First-principles data

At the r²SCAN level, hafnium replacing yttrium (HfY) in Y₂BiO₂ (space group I4/mmm) (25% Hf-doped) shows an a-axis lattice constant of 3.841 Å, a c lattice constant of 12.75 Å, a mean dopant–neighbour distance over the 4 closest atoms of 2.077 Å and a ΔV_atom/V_atom of -6.866 %.

According to r²SCAN, tungsten replacing niobium (WNb) in Zr₄NbC₅ (space group I4/mmm) (sublattice concentration 1/5) has an a-axis lattice constant of 3.296 Å, a c lattice constant of 23.24 Å, a mean dopant–neighbour distance over the 6 closest atoms of 2.259 Å and a ΔV_atom/V_atom of -0.406 %.

At the r²SCAN level, AlAsO₄ (space group Cmmm) shows an a-axis lattice constant of 5.993 Å, a cell parameter along the b axis of 6.338 Å and a c lattice constant of 2.827 Å.

According to r²SCAN, Te substituting for Pt in PtCoO2 (space group R-3m) (1 in 7) has an a-axis lattice constant of 2.843 Å, a c lattice constant of 18.03 Å, a mean dopant–neighbour distance over the 2 closest atoms of 2.108 Å and a ΔV_atom/V_atom of 2.454 %.

At the PBEsol level, Sr₃P₂ (space group P-3m1) shows an a-axis lattice constant of 5.084 Å and a c lattice constant of 6.577 Å.

According to r²SCAN, Y substituting for Ra in Ra2SrPtO6 (space group Fm-3m) (1 in 8) has an a-axis lattice constant of 8.589 Å, a mean dopant–neighbour distance over the 12 closest atoms of 2.846 Å and a ΔV_atom/V_atom of -2.192 %.

According to r²SCAN, La6Pd13Zn4 (space group Im-3m) has an a-axis lattice constant of 9.713 Å.

According to HSE06, CsRbHgTe (space group P4222) has an a-axis lattice constant of 8.887 Å, a c lattice constant of 8.923 Å, a density of 5.152 g/cc, a mean nearest-neighbor separation of 3.796 Å and a mean Rb–neighbor distance (8 nearest neighbors) of 3.799 Å.